Calculated properties

r2SCAN+rVV10 run on Co(0001) coating on TaN-ended ε-TaN-structured TaN(11−21) finished: interface spacing = 1.78 angstrom
r2SCAN+rVV10 run on P6_3/mmc Ti3Al(0001) deposited on P-3m1 CaZn2As2(0001) finished: minimum interfacial distance = 2.53 angstrom, interface dipole potential = 0.39 eV
r2SCAN+rVV10 with HSE06 band edges run on Fm-3m Rh(100) on an I-43m Ca4Al6O13(100) substrate (remark: this method failed a lab check: a barrier's change between two metals on one substrate) finished: n-type Schottky barrier = 3.26 eV, p-type Schottky barrier = 2.34 eV
r2SCAN+rVV10 run on Pnma SrZrO3(101)/Pm-3m SrTiO3(100), coincidence cell 2 (remark: this method missed its lab check) finished: valence band lineup (SrZrO3 measured from SrTiO3) = -0.42 eV, conduction band lineup (SrZrO3 measured from SrTiO3) = 1.61 eV; vs experiment: the interface of SrZrO3 with SrTiO3: valence band offset 0.5 eV (SrTiO3's edge is the higher)
r2SCAN+rVV10 with HSE06 band edges run on P6322 Ni3N(10-11) on P3121 Se(10-10) (remark: this method failed a lab check: a barrier's change between two metals on one substrate) finished: n-type Schottky barrier = 1.27 eV, p-type Schottky barrier = 0.31 eV
r2SCAN+rVV10 run on I4_1/a SrZnF4(112) deposited on Pnma Cd2GeAs4(001) finished: interfacial work of separation = 0.62 J m-2, minimum interfacial distance = 2.27 angstrom, interface dipole potential = -0.58 eV
r2SCAN+rVV10 run on Pna2_1 MgSiN2(100) deposited on I4_1/a SrAu2O4(100) finished: interfacial work of separation = 3.18 J m-2, minimum interfacial distance = 1.47 angstrom, interface dipole potential = 0.23 eV
r2SCAN+rVV10 run on Ru(0001) coating on BeO(10−10) (remark: this method failed a lab check: a work of adhesion's change between two substrates) finished: interfacial work of separation = 0.82 J m-2, adhesion work (no more than twice the surface energy of the metal) = 0.82 J m-2, wetting angle = 138 °
r2SCAN+rVV10 run on R3c Ag3AsSe3(11-20) on P42/mnm TiO2(110) finished: interfacial work of separation = 0.41 J m-2, minimum interfacial distance = 2.35 angstrom, interface dipole potential = -0.15 eV
r²SCAN run on amorphous Al2Sn2O7 on 3C-SiC (remark: a learned potential made the glass; this method failed its lab check) finished: insulator density = 4.814 g/cm³, relative permittivity of the insulating film at optical frequencies = 3.376
r2SCAN+rVV10 with HSE06 band edges run on P6/mmm LaZn5(10-10) on a Pmc2_1 AlInN2(010) [wurtzite (10-10)] substrate (remark: this method failed a lab check: a barrier's change between two metals on one substrate) finished: n-type Schottky barrier = 0.70 eV, p-type Schottky barrier = 1.81 eV
r2SCAN+rVV10 with HSE06 band edges run on Fm-3m Co2MnSi(110) on an Amm2 KNbO3(010) substrate (remark: this method failed a lab check: a barrier's change between two metals on one substrate) finished: n-type Schottky barrier = -0.09 eV, p-type Schottky barrier = 3.38 eV
r2SCAN+rVV10 run on Pm-3m FeCo(110) deposited on R3m BaTiO3(11-20) (remark: this method failed a lab check: work of separation) finished: interfacial work of separation = 1.57 J m-2
dielectric-dependent PBE0 run on amorphous Pr0.9Hf0.1O1.55 on InGaAs2 (remark: a learned potential made the glass; this method failed its lab check; 4f levels left out) finished: calculated insulator bandgap Eg = 4.843 eV
r2SCAN+rVV10 run on Ag(001) coating on rutile-structured TiO2(100) finished: interface spacing = 2.21 angstrom
r2SCAN with HSE06 band edges run on SrVO3 on 6H-SiC(000-1) (remark: this method failed its lab check) finished: n-type Schottky barrier = -0.15 eV, p-type Schottky barrier = 3.06 eV
r2SCAN+rVV10 with HSE06 band edges run on P6_3/mmc InSe(0001)/Fm-3m HfO2(111) finished: valence band lineup (InSe measured from HfO2) = 2.06 eV, conduction band lineup (InSe measured from HfO2) = -2.25 eV
r2SCAN+rVV10 run on P6222 CrSi2(10-10) on P42/mnm TiO2(110) finished: minimum interfacial distance = 1.71 angstrom
r²SCAN run on Y3Ge5/CdSe(000-1) interface finished: interfacial energy = -1.16 J m-2
r2SCAN+rVV10 run on P-3c1 Mg4Ta2O9(0001) deposited on R-3 NiTiO3(0001) finished: interfacial work of separation = 2.98 J m-2, minimum interfacial distance = 2.10 angstrom, interface dipole potential = -1.54 eV
r2SCAN+rVV10 with HSE06 band edges run on I-4 Cu2ZnSnS4(100)/Cm AlGa3N4(010) [wurtzite (11-20)] finished: valence band lineup (Cu2ZnSnS4 measured from AlGa3N4) = 1.74 eV, conduction band lineup (Cu2ZnSnS4 measured from AlGa3N4) = -0.66 eV
r2SCAN+rVV10 run on bilayer BiBr3 finished: work of adhesion = 0.165 J m-2, shear stiffness = 8.8 GPa/nm, vertical distance between the layers' facing surface atoms = 3.077 angstrom
r²SCAN run on Al0.25Ga0.75As/GaAs(001) heterojunction with an interfacial Sb_As defect, 1.56 x 10^14 cm^-2 finished: substitutional impurity energy on the arsenic site in the bulk region of GaAs, referenced to the principal interface site = 0.00 eV, energy change on moving the impurity from the main interface site to the arsenic site in the eighth atomic layer of GaAs = 0.00 eV, energy on the As site in the fourth atomic layer of GaAs relative to the main interface site = 0.00 eV, energy change on moving the impurity from the main interface site to the As site in the second atomic layer of GaAs = 0.00 eV, relative energy when substituting for As in the first Al0.25Ga0.75As atomic layer (main interface site = 0) = 0.08 eV, substitutional impurity energy on the arsenic site in the bulk region of Al0.25Ga0.75As, referenced to the principal interface site = 0.08 eV
r²SCAN run on MgB2/GaN(000-1) interface finished: interfacial energy = 0.93 J m-2
r²SCAN run on WSi2/H-terminated diamond(001) interface finished: interfacial energy = 2.85 J m-2
r2SCAN+rVV10 run on Cd(0001) coating on GaN(10−10) finished: interface spacing = 2.48 angstrom
r2SCAN+rVV10 with HSE06 band edges run on Cmcm InPO4(010)/Fm-3m CaO(100) finished: valence band lineup (InPO4 measured from CaO) = -2.98 eV, conduction band lineup (InPO4 measured from CaO) = -3.76 eV
r2SCAN+rVV10 run on Co(0001) coating on Al-ended Ti2AlC(0001) (remark: this method failed its lab check) finished: interfacial work of separation = 3.73 J m-2, adhesion work (no more than twice the surface energy of the metal) = 3.73 J m-2, wetting angle = 62 °
r2SCAN+rVV10 with HSE06 band edges run on F-43m InP(110) on I-42d CuAlTe2(110), fit 3 (remark: this method missed its lab check) finished: valence band lineup (InP measured from CuAlTe2) = -0.33 eV, conduction band lineup (InP measured from CuAlTe2) = -1.06 eV
r2SCAN+rVV10 run on W(110) coating on SrF2(111) (remark: this method failed a lab check: a work of adhesion's change between two substrates) finished: interfacial work of separation = 0.58 J m-2, adhesion work (no more than twice the surface energy of the metal) = 0.58 J m-2, wetting angle = 148 °
HSE06 + SOC run on In0.625Al0.375As0.5Sb0.5/In0.5Ga0.5As0.875Sb0.125 interface, coherently strained to (110)-oriented InAs (remark: a layer has next to no gap) finished: conduction band lineup (In0.5Ga0.5As0.875Sb0.125 measured from In0.625Al0.375As0.5Sb0.5) = -0.804 eV, valence band lineup (In0.625Al0.375As0.5Sb0.5 measured from In0.5Ga0.5As0.875Sb0.125) = 0.045 eV, calculated band gap Eg of In0.625Al0.375As0.5Sb0.5 = 0.799 eV, calculated band gap Eg of In0.5Ga0.5As0.875Sb0.125 = 0.040 eV
r²SCAN run on largely disordered Ni3Hf gate on a-HfO2 (remark: a learned potential made the glass) finished: vacuum work function of the electrode cleaved from the insulator = 3.750 eV, unrelaxed interfacial separation energy per unit area = 3.452 J m-2